DFT results

Crystal	Symmetry	System	Theory	Fermi contact hyperfine coupling a_iso of ¹⁷O [MHz]	Axial component of the ¹⁷O hyperfine tensor, (A∥ − A_iso)/2 [MHz]	¹⁷O quadrupole coupling constant [MHz]	∫(ρ↑ − ρ↓) dV over the atom's Voronoi cell [electrons]
monoclinic HfO₂	No. 14	H–W complex (Hᵢ–W_Hf), charge 0, spin 1/2, about C1 symmetry, nucleus: O with 1 H at 2.07 Å, 3 Hf at 2.09 to 2.26 Å and 1 W at 2.13 Å, 2.13 Å from the atom with the most spin	DD-PBE0 on HSE06 geometries	3.71	-3.92	-2.66	0.026